First-principles data

monoclinic hafnium oxide, Hf-site Cd (Cd<sub>Hf</sub>), charge 0, atom: O with 1 O at 1.49 Å and 3 Hf at 2.21 to 2.27 Å, 4.5 Å from the defect; PBEsol ΔSCF on r²SCAN geometries (remark: such values missed their lab check; less sure, as charge may have moved towards the hole); core-level O 1s binding-energy shift (relative to the same site in the perfect crystal) 2.81 eV; core-level O 1s binding-energy shift (relative to the mean over O's sites in the perfect crystal) 2.58 eV